DFT results

Q: What does r2SCAN give for an O atom (bonded to 1 Ga and 3 Zn; 3.64 Å from the defect) at an O vacancy (charge 0; the missing O was bonded to 1 Ga and 2 Zn; nearest metals Zn at 1.7 Å, Ga at 1.9 Å, Zn at 2.5 Å, Zn at 3.3 Å and Ga at 3.8 Å) in amorphous InGaZnO4 of low density (5.53 g/cm³) (remark: such values missed their lab check; a learned potential made the glass; it may ionize in a larger cell)?
A: The C_Q (e²qQ/h) of ¹⁷O is 2.08 MHz and the quadrupolar asymmetry parameter ηQ is 0.62.